DFT results

Calculations on Ru(CH3)Cp(CO)2 adsorbed on Ru(0001) precovered with 7.5 NH per nm² (supercell area of 1.59 nm²) with r2SCAN+rVV10//rev-vdW-DF2 (remark: the same calculation in rev-vdW-DF2 missed its lab check on clean surfaces; the layer has a lower arrangement that the search missed) yield an adsorption energy, with more negative values meaning stronger binding of -2.77 eV. Calculations on the reaction SiH2* → SiH* + H* (further dissociation; following SiH4 → SiH3* + H* and then SiH3* → SiH2* + H*; the grafted Si is bonded to three Co of the surface) on Co(0001) surface, no adsorbates or surface termination groups (0.84 nm² supercell) with r2SCAN+rVV10 yield a ZPE correction to the barrier of -0.05 eV and a zero-point energy correction to the reaction energy of 0.00 eV. With PBEsol ΔSCF on r2SCAN+rVV10 geometries, we obtain for a Cl atom (in Cl5Si2; bonded to Si; one of 5 alike) of reacted Si2Cl6 (split into Cl5Si2 (on P) and Cl (on In)) on clean InP(110) (surface coverage 0.68 nm⁻²) (remark: not checked against measurements; other products may be lower) a chemical shift ΔEb of the chlorine 2p3/2 binding energy relative to chlorine bonded to silicon in Si2Cl6 vapour of -1.61 eV. With HSE06 ΔSCF, we obtain for an O atom (bonded to 1 H at 1.00 Å, 1 Zn at 1.99 Å and 1 In at 2.08 Å; bonded to the added H; 2.1 Å into the amorphous InGaZn4O7 from the interface) at N on O's site with added H (charge +6; 4.0 Å into the amorphous InGaZn4O7 from the interface) in a stack of amorphous HfO2 on amorphous InGaZn4O7 (remark: atoms' shifts narrowly missed their lab check; one small model of the interface; includes a wider rearrangement of the stack; an unsure alignment; atoms move off their sites) an O 1s core-level shift (CLS) referenced to the same atom in the defect-free cell of 1.91 eV. Calculations on an O atom (bonded to 3 Ga; 2.43 Å from the defect) at an O vacancy holding two H (charge +2; as one H on metal and a hydroxyl; the missing O was bonded to 2 Ga and 2 Zn; nearest metals Ga at 1.9 Å, Zn at 1.9 Å, Ga at 2.4 Å, Zn at 2.5 Å and Zn at 3.3 Å) in amorphous Ga-Zn-O with Ga:Zn = 2:1 with HSE06 on r2SCAN geometries (remark: such values missed their lab check; a learned potential made the glass) yield a nuclear quadrupole coupling constant C_Q of ¹⁷O of 4.96 MHz. Calculations on interstitial B (1.7 Å into the amorphous SiO2 from the electrode's outer plane; nearest its centre are B at 0.0 Å, O at 1.4 Å and O at 1.4 Å) in a stack of amorphous SiO2 sandwiched between Mo(110) electrodes with 1.8 additional O atoms/nm² with PBEsol on r2SCAN geometries (remark: atoms' shifts narrowly missed their lab check; one small model of the interface; the stack has a lower, rebuilt form; includes a wider rearrangement of the stack) yield a defect-induced O 1s core-level binding energy shift (initial-state approximation, single atom at 3.7 Å from the defect centre, higher-valued of 2 groups there) of 0.20 eV, an initial-state ΔBE(Mo 3d) due to the defect (single atom, lower ΔBE of 2 site types 3.9 Å from defect center) of -0.27 eV, a defect-induced Mo 3d core-level binding energy shift (initial-state approximation, single atom at 3.9 Å from the defect centre, higher-valued of 2 groups there) of 0.08 eV and a defect-induced initial-state O 1s core-level shift for one atom 4.0 Å from the defect center of 0.32 eV. Calculations on lattice diffusion of Pb in Rh with GGA-PBEsol (remark: the same calculation in r2SCAN missed its lab check) yield a diffusion activation energy Q, including any defect formation of 3.58 eV. With r2SCAN+rVV10, we obtain for wurtzite CaO alloyed with Zn, 1 Zn for Ca in 16 formula units (zero-stress equilibrium, Pm structure) (remark: not checked against measurements; the wurtzite cell's phonons weren't tested) a smallest unit-cell parameter of 3.924 Å, an intermediate unit-cell length of 3.930 Å, a max(a, b, c) of 4.753 Å, a volume per formula unit of 31.72 Å³ and a maximum deviation of the atoms from their ideal crystallographic positions of 0.68 Å. With DD-RSH-CAM, we obtain for a Mn dopant on a Hf site in HZO (HfZrO4) [#4] (atomically ordered alloy) a minimum Mn–O interatomic distance in charge state +2 of 1.87 Å, a displacement of Mn from the lattice site in charge state +2 of 0.40 Å, a minimum Mn–O interatomic distance in charge state +1 of 1.86 Å, a displacement of Mn from the lattice site in charge state +1 of 0.41 Å, a minimum Mn–O interatomic distance in charge state 0 of 1.85 Å and a displacement of Mn from the lattice site in charge state 0 of 0.32 Å. Calculations on the layered Ruddlesden-Popper perovskite Ca4Ti3O10 ((001) film at +2% biaxial strain, space group Pc, the ideal Ruddlesden-Popper cell's axes a ≤ b) with GGA-PBEsol (remark: the same calculation in r2SCAN+rVV10 missed its lab check; the Ruddlesden-Popper cell can't hold tilts that may lower it; the cell is polar, so this may be a frozen ferroelectric's response; r2SCAN+rVV10 missed a lab check of how strain shifts anatase's soft mode) yield a soft-mode wavenumber along a of 63 1/cm, a b-axis soft-mode frequency of 63 1/cm, a frequency of the c-polarised soft phonon of 200 1/cm, a fraction of the a-axis ionic permittivity due to the soft mode of 0.16, a b-axis soft-mode contribution normalized to the b-axis ionic dielectric constant of 0.16 and a soft-mode share of the c-axis lattice permittivity of 0.16. Calculations on one adsorbed bismuth atom at a step with a triangular microfacet (B type) on the (111) surface of gold with transition-state theory on r2SCAN+rVV10 (remark: this method missed its lab check on barriers) yield a per-path rate constant for adatom hopping on the terrace at 25 °C of 3e+10 s⁻¹ and a per-path rate constant for adatom hopping on the terrace at 100 °C of 6.8e+10 s⁻¹. With PBE0-D3(BJ)//ωB97X-D3(BJ), we obtain for the gas-phase dissociative electron attachment e⁻ + Cr(CO)5(NH3) → Cr(CO)4(NH3)⁻ + CO (remark: not checked against measurements) a 0 K thermochemical threshold energy of 0.44 eV.